Crystal & System & Theory & Remark & Energy of the uncleaved crystal above the bulk monoclinic phase (space group P21/c) [meV per cation] \\
\hline
unsupported (100) nanosheet comprising 4 cationic layers of t-HfO2 (P42/nmc) & bare slab, Miller indices for a 3.6 × 3.6 × 5.2 Å cell & HSE06 on r2SCAN+rVV10 geometries & not checked against measurements & 154.7 \\
vacuum-separated ZrO2 (011) slab containing 3 cation planes and constructed from the antipolar orthorhombic structure (space group Pbca) & bare slab, Miller indices for a 10.1 × 5.3 × 5.1 Å cell & HSE06 on r2SCAN+rVV10 geometries & not checked against measurements & 55.1 \\